We ran PBEsol on rescaled r2SCAN geometries (VASP) on I replacing Se at the I_2 fault, (0001) plane, in CdSe (cadmium(II) selenide) (space group P63mc, No. 186) (charge +1, relative to its site in the bulk on the polar fault's lower-energy side) (remark: not checked against measurements; uncertain by about 0.01 eV from the potential step across the fault) and found that its site energy at 0.4 Å from the fault center toward the anion face (cubic stacking) is 0.019 eV, its site energy ΔE in a cubic stacking environment, 3.1 Å from the centre of the planar defect towards the cation-terminated face is 0.044 eV and its segregation energy E_seg (negative if favourable) in locally hexagonal stacking, 4.0 Å from the fault centre on the anion-face side is 0.004 eV.